Calculations on tetragonal (P42/nmc) HfO₂ co-doped with Y on 12.5% and Si on 6.25% of the cation sites, with compensating vacancies on 3.12% of the O sites (stress-free, Hf₂₆Y₄Si₂O₆₂ SQS supercell, one configuration) with HSE06 on r2SCAN+rVV10 geometries (remark: not checked against measurements) yield a theoretical band gap E_g (counting any defect levels) of 6.04 eV.
Calculations on the (010) 180° domain wall in orthorhombic Pca21 HfO₂ (Pbca-like wall (tetragonal pattern reversed, polar layers in register), -1% biaxial strain across the polar axis) with r2SCAN+rVV10 (remark: not checked against measurements) yield a theoretical band gap E_g (of a single domain, on the supercell's k-mesh) of 4.99 eV, a theoretical band gap E_g (with the walls, on the supercell's k-mesh) of 4.91 eV, a valence-band edge shift with respect to the single domain of -0.01 eV and a conduction band edge relative to a single domain's of -0.09 eV.